DFT results

r2SCAN+rVV10 predicts that La₂H₅ (R3̄m) has an E_f of -0.73 eV per atom.
r²SCAN gives PdZrHfH₂ (I4mm) an E_f of -0.57 eV per atom.
r²SCAN gives AgNa (Pm3̄m) an E_f of 0.09 eV per atom.
r²SCAN gives AlAcSrO₄ (C2/m) an E_f of -3.41 eV per atom.
r²SCAN predicts that HfMgCs₂O₄ (I4̄) has an E_f of -2.70 eV per atom.
r²SCAN predicts that aluminium arsenate (I4̄) has an E_f of -2.16 eV per atom. In experiments on AlAsO4 (P3121), the formation enthalpy is -1431.1 kJ/mol (298.15 K).
r²SCAN gives PtSrSi₃ (I4mm) an E_f of -0.69 eV per atom.
r²SCAN predicts that KLa2CuTeS3 (R3m) has an E_f of -1.80 eV per atom.